Compound, Space group, Case, Method, Strain energy [meV atom⁻¹], "σ (uniaxial, tension positive) [GPa]"
BiSbSTe2, Cm, "+2% uniaxial strain along [010], other dimensions held", r²SCAN+D3(BJ), 2.955, 1.518